{"compound": "amorphous In-Ga-Zn oxide (In:Ga:Zn = 1:1:2)", "system": "Zn atom (neighbours O at 1.97, 1.99 and 2.00 Å; H at 1.58 Å; nearest metal Zn at 2.91 Å; 1.58 Å from the defect) at an O vacancy holding one H (charge -1; as H on metal; the missing O was bonded to 1 In, 1 Ga and 2 Zn; nearest metals In at 1.7 Å, Zn at 2.1 Å, Zn at 2.2 Å, Ga at 2.6 Å and Ga at 3.5 Å)", "method": "DFT-r2SCAN", "remark": "not checked against measurements; a learned potential made the glass; metals trap two of the electrons, and in HSE06 such forms are almost never as stable as charge +1; without the cell's charged background, about 0.2 eV higher per unit of positive charge; with the core hole its sign may differ", "initial-state Zn 1s binding-energy shift (relative to its element's mean in the defect-free film) [eV]": 0.85, "initial-state Zn 1s binding-energy shift (relative to the same atom without the defect) [eV]": 0.64}